Calculated properties

Er4SiSe3 [I4/mmm] | r2SCAN+rVV10 | bulk modulus: 87 GPa